First-principles data

Y2MgMnO6 (111) in C2/m, no. 12, outermost layer O, subsurface O and O; r2SCAN+U; γ_surf 1.34 J/m^2
PtP2O6 (101) in Pmna, no. 53, outermost layer half a layer of O, subsurface O and P; r²SCAN; γ_surf 0.91 J/m^2
Ag2Zr(SeO3)2F2 (010) in Cmce, no. 64, outermost layer AgO, subsurface Se; r²SCAN; γ_surf 0.31 J/m^2
BaAuGa (110) in P213, no. 198, outermost layer Ba, subsurface BaAuGa; r²SCAN; γ_surf 0.73 J/m^2
andalusite-type Al2GeO5 (110), outermost layer 2 O, subsurface half a layer of Al2Ge2O2 and O; r²SCAN; γ_surf 0.81 J/m^2
Hf4NiP (001) in P4/mcc, no. 124, outermost layer half a layer of NiP, subsurface 4 Hf; r²SCAN; γ_surf 2.02 J/m^2
Ca2CoIrO6 (001) in P21/c, no. 14, outermost layer half a layer of Ca2O2, subsurface 2 O, CoIr, 2 O, Ca2O2 and 2 O; r2SCAN+U; γ_surf 1.44 J/m^2
MoMn2P12 in C2/c, (10-1) surface, ending in P over 3 P; r²SCAN; γ_surf 1.18 J/m^2
TmNiGe2 (001) in Cmcm, no. 63, outermost layer TmNiGe2, subsurface TmNiGe2; r²SCAN; γ_surf 1.04 J/m^2
quartz-type AlAsO4 (01-12), outermost layer O, subsurface O; r²SCAN; γ_surf 0.83 J/m^2
Ba8NiPdAu2 (10-1) in P2/m, no. 10, outermost layer 2 Ba, subsurface 2 Ba and NiPdAu2; r²SCAN; γ_surf 0.37 J/m^2
InGeTe3 (0001) in P-31m, no. 162, outermost layer 3 Te, subsurface Ge; r2SCAN+rVV10; γ_surf 0.14 J/m^2
LaInIrO6 (10-10) in P-31c, no. 163, outermost layer In (out of InIrO2), subsurface 2 O, IrO2 (out of InIrO2), 2 O, 2 La, 2 O and InIrO2; r²SCAN; γ_surf 1.13 J/m^2
GaO (100) in P41212, no. 92, outermost layer GaO, subsurface Ga; r²SCAN; γ_surf 0.97 J/m^2
Ca2CuGe2 in C2/m, (20-1) surface, ending in Ca over CaGe; r²SCAN; γ_surf 0.67 J/m^2
Cs3CoBr5 (100) in I4/mcm, no. 140, outermost layer Cs, subsurface 2 Br; r2SCAN+U+rVV10; γ_surf 0.21 J/m^2